Simulation summary

a fit to the RPA's screening (on r2SCAN's bands) run on cinnabar-type HgSe [P3₂21, no. 154] finished: inverse range of the screening = 1.22 Å⁻¹
a fit to the RPA's screening (on r2SCAN's bands) run on Mg2GeO4 [Fd-3m] finished: inverse range of the screening = 1.46 Å⁻¹
a fit to the RPA's screening (on r2SCAN's bands) run on yttrium scandium oxide (Y₃ScO₆) [R-3, no. 148] finished: inverse range of the screening = 1.40 Å⁻¹
a fit to the RPA's screening (on r2SCAN's bands) run on zinc beryllium telluride (ZnBe₂Te₃) [Cc, no. 9] finished: inverse range of the screening = 1.20 Å⁻¹
a fit to the RPA's screening (on r2SCAN's bands) run on mercury zinc sulfide (HgZnS₂) [R3m, no. 160] finished: inverse range of the screening = 1.25 Å⁻¹
a fit to the RPA's screening (on r2SCAN's bands) run on copper beryllium gallium sulfide (CuBe₂GaS₄) [I-42m, no. 121] finished: inverse range of the screening = 1.31 Å⁻¹
a fit to the RPA's screening (on r2SCAN's bands) run on AgIn2PSe2 [I-4m2] finished: inverse range of the screening = 1.17 Å⁻¹
a fit to the RPA's screening (on r2SCAN's bands) run on Ga4SnSb2Se [I-4] finished: inverse range of the screening = 1.14 Å⁻¹
a fit to the RPA's screening (on r2SCAN's bands) run on tetragonal InTlTe₂ [I4/mcm, no. 140] finished: inverse range of the screening = 1.16 Å⁻¹
a fit to the RPA's screening (on r2SCAN's bands) run on lanthanum yttrium sulfide (La₃YS₆) [R-3, no. 148] finished: inverse range of the screening = 1.23 Å⁻¹
a fit to the RPA's screening (on r2SCAN's bands) run on PrLuO3 [Pnma] finished: inverse range of the screening = 1.41 Å⁻¹
a fit to the RPA's screening (on r2SCAN's bands) run on zirconium tungsten nitride (Zr₃WN₆) [Cmc2₁, no. 36] finished: inverse range of the screening = 1.44 Å⁻¹
a fit to the RPA's screening (on r2SCAN's bands) run on HgCd2Te3 [Cc] finished: inverse range of the screening = 1.11 Å⁻¹
a fit to the RPA's screening (on r2SCAN's bands) run on magnesium mercury telluride (Mg₂HgTe₃) [Imm2, no. 44] finished: inverse range of the screening = 1.09 Å⁻¹
a fit to the RPA's screening (on r2SCAN's bands) run on Th₃AsN₃ [R-3, no. 148] finished: inverse range of the screening = 1.30 Å⁻¹
a fit to the RPA's screening (on r2SCAN's bands) run on BaSi₇P₁₀ [P1, no. 1] finished: inverse range of the screening = 1.25 Å⁻¹